Computed values

* orthorhombic Ca2LuInTe4 in Cmmm: r2SCAN B_0 38 GPa
* rhombohedral ZnIn6SbO12 in R-3: r2SCAN V/N 13.0 Å^3/atom